First-principles data

Mn at the Mo/β-Si3N4 coincidence phase boundary, (110) plane of Mo against (0001) plane of β-Si3N4, energetically preferred site, 1.05 nm² of interface per solute atom, 15:2 surface cells matched at 19.5°, mismatch strain of 3.6% and 1.5% taken up by Si3N4 by r²SCAN (remark: an idealized interface, with no sites tried inside the Si3N4) → minimum Mn-N distance from the solute 2.11 angstrom, minimum Mn-Mo distance from the solute 2.65 angstrom, minimum Mn-Si distance from the solute 2.67 angstrom, net atomic charge of the Mn solute (Bader) 0.43 e, Hirshfeld magnetic moment of the Mn solute 3.27 μB, V_Voronoi of the Mn solute 14.4 Å^3